DD-r2SCAN run on cubic CaF2, interstitial Sn atom, at the energy minimum of the migration path (remark: depends on the cell's size; a rival form or path lies close; not checked against measurements) finished: lowest principal elastic dipole moment at charge 0 (positive sign: defect expands the lattice) = 17.1 eV, P_2 (q = 0), elastic dipole tensor eigenvalue with P_1 ≤ P_2 ≤ P_3 (positive for expansion) = 18.4 eV, maximum eigenvalue of the elastic dipole tensor P_ij for q = 0 (positive = expansive) = 21.7 eV
DD-r2SCAN run on Si, defect pair of an interstitial Cr atom and a substitutional Au dopant, ground-state configuration in each charge state finished: lowest principal value of the force dipole tensor at defect charge q = -1, Fermi level at the top of the valence band (positive when it dilates the crystal) = 1.7 eV, middle principal elastic dipole moment at charge -1, Fermi level at VBM (sign convention: positive expands the crystal) = 7.0 eV, maximum eigenvalue of the elastic dipole tensor P_ij for q = -1 and E_F = E_VBM (positive = expansive) = 9.5 eV
HSE06 run on α-quartz O2Si (P3221, no. 154), defect pair of an interstitial H atom and Al incorporated on the Si sublattice, ground-state configuration in each charge state (remark: not checked against measurements) finished: lowest principal elastic dipole moment at charge 0 (positive sign: defect expands the lattice) = 0.9 eV, P_2 (q = 0), elastic dipole tensor eigenvalue with P_1 ≤ P_2 ≤ P_3 (positive for expansion) = 2.2 eV, maximum eigenvalue of the elastic dipole tensor P_ij for q = 0 (positive = expansive) = 4.2 eV
HSE06 run on α-Al2O3 (R-3c), Cl on O's site next to Si on Al's site, in its lowest form at each charge (remark: not checked against measurements) finished: lowest principal elastic dipole moment at charge 0 (positive sign: defect expands the lattice) = 22.5 eV, P_2 (q = 0), elastic dipole tensor eigenvalue with P_1 ≤ P_2 ≤ P_3 (positive for expansion) = 30.1 eV, maximum eigenvalue of the elastic dipole tensor P_ij for q = 0 (positive = expansive) = 39.4 eV
r2SCAN run on ordered Hf0.5Zr0.5O2 (Pc, no. 7), defect pair of La incorporated on the Hf sublattice and F incorporated on the O sublattice, atomically ordered alloy, global-minimum geometry for each charge state q (remark: the supercell may bias an open shell's anisotropy; not checked against measurements) finished: lowest principal value of the force dipole tensor at defect charge q = -1, Fermi level at the top of the valence band (positive when it dilates the crystal) = 15.8 eV, middle principal elastic dipole moment at charge -1, Fermi level at VBM (sign convention: positive expands the crystal) = 23.9 eV, maximum eigenvalue of the elastic dipole tensor P_ij for q = -1 and E_F = E_VBM (positive = expansive) = 27.8 eV
HSE06 run on monoclinic O2Zr (P21/c, no. 14), defect pair of Cl incorporated on the O sublattice and Ca incorporated on the Zr sublattice, ground-state configuration in each charge state (remark: not checked against measurements) finished: lowest principal value of the force dipole tensor at defect charge q = -1, Fermi level at the top of the valence band (positive when it dilates the crystal) = 3.9 eV, middle principal elastic dipole moment at charge -1, Fermi level at VBM (sign convention: positive expands the crystal) = 16.0 eV, maximum eigenvalue of the elastic dipole tensor P_ij for q = -1 and E_F = E_VBM (positive = expansive) = 32.1 eV
HSE06 run on rutile SnO2 (P42/mnm), Hg on Sn's site, in its lowest form at each charge (remark: the supercell may bias an open shell's anisotropy; not checked against measurements) finished: lowest principal value of the force dipole tensor at defect charge q = -1, Fermi level at the top of the valence band (positive when it dilates the crystal) = 7.3 eV, middle principal elastic dipole moment at charge -1, Fermi level at VBM (sign convention: positive expands the crystal) = 8.6 eV, maximum eigenvalue of the elastic dipole tensor P_ij for q = -1 and E_F = E_VBM (positive = expansive) = 16.6 eV
HSE06 run on 4H-SiC (P63mc), Be on Si's site next to Ga on Si's site, in its lowest form at each charge (remark: the spin is unsure; not checked against measurements) finished: lowest principal value of the force dipole tensor at defect charge q = -1, Fermi level at the top of the valence band (positive when it dilates the crystal) = -5.8 eV, middle principal elastic dipole moment at charge -1, Fermi level at VBM (sign convention: positive expands the crystal) = 9.0 eV, maximum eigenvalue of the elastic dipole tensor P_ij for q = -1 and E_F = E_VBM (positive = expansive) = 13.0 eV
HSE06 run on bixbyite O3Y2, defect pair of a native O interstitial and Al incorporated on the Y sublattice, ground-state configuration in each charge state (remark: not checked against measurements) finished: lowest principal elastic dipole moment at charge 0 (positive sign: defect expands the lattice) = -8.8 eV, P_2 (q = 0), elastic dipole tensor eigenvalue with P_1 ≤ P_2 ≤ P_3 (positive for expansion) = -7.3 eV, maximum eigenvalue of the elastic dipole tensor P_ij for q = 0 (positive = expansive) = -3.2 eV
r2SCAN run on cubic O3Sc2 (Ia-3, no. 206), defect pair of a Sc vacancy and Mg incorporated on the Sc sublattice, at the energy minimum of the migration path (remark: the pair may not be bound; a rival form or path lies close; not checked against measurements) finished: lowest principal value of the force dipole tensor at defect charge q = -4, Fermi level at the top of the valence band (positive when it dilates the crystal) = 9.4 eV, middle principal elastic dipole moment at charge -4, Fermi level at VBM (sign convention: positive expands the crystal) = 10.6 eV, maximum eigenvalue of the elastic dipole tensor P_ij for q = -4 and E_F = E_VBM (positive = expansive) = 17.9 eV
r2SCAN run on HfO2 (Pca21, no. 29), defect pair of Mg incorporated on the Hf sublattice and Mg incorporated on the Hf sublattice, ground-state configuration in each charge state (remark: not checked against measurements) finished: lowest principal value of the force dipole tensor at defect charge q = -2, Fermi level at the top of the valence band (positive when it dilates the crystal) = -2.8 eV, middle principal elastic dipole moment at charge -2, Fermi level at VBM (sign convention: positive expands the crystal) = 8.9 eV, maximum eigenvalue of the elastic dipole tensor P_ij for q = -2 and E_F = E_VBM (positive = expansive) = 13.2 eV
HSE06 run on zircon-type O4SiZr, defect pair of F incorporated on the O sublattice and Al incorporated on the Si sublattice, ground-state configuration in each charge state (remark: not checked against measurements) finished: lowest principal elastic dipole moment at charge 0 (positive sign: defect expands the lattice) = 2.0 eV, P_2 (q = 0), elastic dipole tensor eigenvalue with P_1 ≤ P_2 ≤ P_3 (positive for expansion) = 6.4 eV, maximum eigenvalue of the elastic dipole tensor P_ij for q = 0 (positive = expansive) = 11.9 eV